Compound  Symmetry  System  Functional  Remark  Result  lab value
Na2LiRhH6  P-3m1  (0001) biaxial strain, ε = -1.6%  PET-MAD-S 1.6 (machine-learned potential)  -  lowest optical phonon at the zone centre (negative if imaginary) 135.8 cm⁻¹  -
stannite-type Cu2ZnGeTe4  -  -  MACE-MPA-0 (machine-learned potential)  -  lowest optical phonon at the zone centre (negative if imaginary) 50.96 cm⁻¹  -
LaYAuZn  F-43m  -  HSE06  -  density of states within about 0.2 eV of the Fermi level 0.609 states/eV per atom; mean Fermi velocity 5.118 10⁵ m/s; shear modulus (Hill average) 24.64 GPa; Young's modulus (Hill average) 65.70 GPa; elastic constant C11 95.41 GPa; elastic constant C12 50.68 GPa  -
YCuAl  P-62m  -  rev-vdW-DF2  -  energy of formation -0.49 eV/atom  -
Cu2CrO2  P-3m1  -  r2SCAN+rVV10  not the ground state  density of states within about 0.2 eV of the Fermi level 0.304 states/eV per atom; spin polarisation near the Fermi level 71.36 %; largest spin moment on one atom 2.445 μB  -
ZrPtSSe3  P3m1  +0.75% biaxial strain in the (0001) plane  HISS+SOC  -  calculated band gap 0.75 eV  -
CsCl-type ScRh  -  -  GGA-PBEsol  -  shear modulus (Hill average) 61.95 GPa; Young's modulus (Hill average) 163.9 GPa; elastic constant C11 238.4 GPa; elastic constant C12 112.5 GPa; elastic constant C44 61.26 GPa; Poisson's ratio (Hill average) 0.323  -
YBiO4  C2/c  -  GGA-PBEsol  doubtful  mean electronic relative permittivity 6.345; mean lattice thermal conductivity at 300 K 4.167 W/(m K); mean lattice thermal conductivity at 300 K with a single isotope of each element 4.168 W/(m K); long-wavelength refractive index (mean over directions) 2.519  -
TaNbCu3Al3  P4mm  -  GGA-PBEsol  -  elastic constant C33 204.3 GPa; elastic constant C44 76.69 GPa; Poisson's ratio (Hill average) 0.298; longitudinal speed of sound in a polycrystal 5.524 km/s; transverse speed of sound in a polycrystal 2.962 km/s; elastic Debye temperature 403.8 K  -
CeNiGe3  Fmm2  -  r²SCAN  doubtful  volume 18.4 Å³/atom  -
HfO2  Pbcn  -  r²SCAN  -  static permittivity 21.6  HfO2 (phase not stated): static permittivity 24
A15 Cr3Si  -  -  GW (G0W0 from PBE)  -  density of states within about 0.2 eV of the Fermi level 0.673 states/eV per atom  -
Ga2Al3Sb5  R3m  -  TPSS  doubtful: it includes the strain energy of another functional's geometry  energy of formation -0.13 eV/atom  -
SrCaPt2Zn  Imm2  -  PET-OMat-S (machine-learned potential)  -  lowest optical phonon at the zone centre (negative if imaginary) 78.52 cm⁻¹  -
AlNbO4  P2/c  -  GGA-PBEsol  -  static permittivity 23.0  AlNbO4 (C2/m): static permittivity 12 (ceramic, microwave frequency)
ZrSc  Pmma  (1+1) SL  HSE06  -  density of states within about 0.4 eV of the Fermi level 0.957 states/eV per atom  -